Computed values

When an ordered monolayer of the carboxylic acid C7H5F9O2 (R-COOH → RCOO* + ½ H2, R = 1H,1H,2H,2H-perfluorohexyl) on pristine (111) facet of Ni (2.75 molecules per nm², 1 per cell) is calculated with rev-vdW-DF2, the number of gauche bonds in the tails is 0 per cell, the mean number of bonds to the surface is 2 per molecule and the mean bond length from the molecule's O to the surface's Ni is 1.93 Å.
When an ordered monolayer of the thiol C18H38S (R-SH → RS* + H*, R = octadecyl, H* on a surface anion) on rutile GeO2, clean (110) surface (3.74 molecules per nm², 2 per cell) is calculated with rev-vdW-DF2 (remark: sensitive to the slab's thickness), the number of gauche bonds in the tails is 0 per cell, the mean number of bonds to the surface is 1 per molecule and the mean bond length from the molecule's S to the surface's Ge is 2.33 Å.
We ran rev-vdW-DF2 on an ordered monolayer of the carboxylic acid C5H10O2 (R-COOH → RCOO* + ½ H2, R = butyl) on pristine (10-10) facet of Ru (4.36 molecules per nm², 1 per cell) and found that its number of gauche bonds in the tails is 0 per cell, its mean number of bonds to the surface is 2 per molecule and its mean bond length from the molecule's O to the surface's Ru is 2.06 Å.
When an ordered monolayer of the thiol C6H5F9S (R-SH → RS* + H*, R = 1H,1H,2H,2H-perfluorohexyl, H* on a surface anion) on pristine m-HfO2(001) (2.53 molecules per nm², 2 per cell) is calculated with rev-vdW-DF2, the number of gauche bonds in the tails is 0 per cell, the mean number of bonds to the surface is 2 per molecule and the mean bond length from the molecule's S to the surface's Hf is 2.73 Å.
We ran rev-vdW-DF2 on an ordered monolayer of the phosphonic acid C11H25O4P (R-PO(OH)2 → RPO3H* + H*, R = 11-hydroxyundecyl, H* on a surface anion) on rutile SnO2, clean (110) surface (4.66 molecules per nm², 2 per cell) (remark: sensitive to the slab's thickness; not every molecule is bonded to the surface; a proton has passed between the heads, so the equation gives their average form) and found that its number of gauche bonds in the tails is 0 per cell, its mean number of bonds to the surface is 1 per molecule and its mean bond length from the molecule's O to the surface's Sn is 2.08 Å.
When an ordered monolayer of the thiol C4H10S (R-SH → RS* + ½ H2, R = butyl) on pristine (111) facet of Pd (3.81 molecules per nm², 1 per cell) is calculated with rev-vdW-DF2 (remark: r2SCAN+rVV10's magnetism here may be an artefact), the number of gauche bonds in the tails is 0 per cell, the mean number of bonds to the surface is 3 per molecule and the mean bond length from the molecule's S to the surface's Pd is 2.42 Å.
When an ordered monolayer of the amine C8H19N (R-NH2 → RNH2*, R = octyl) on pristine (110) facet of Cu (4.46 molecules per nm², 2 per cell) is calculated with rev-vdW-DF2, the number of gauche bonds in the tails is 0 per cell, the mean number of bonds to the surface is 1 per molecule and the mean bond length from the molecule's N to the surface's Cu is 2.12 Å.